DFT results

crystal  space group  theory  remark  energy of mixing ΔE_mix (reference states: SnSiO4 and SnGeO4, both in space group Pmn21) [meV atom⁻¹]
Sn2SiGeO8  Pm  DFT-r2SCAN  doubtful: it includes the strain energy of another functional's geometry  3.055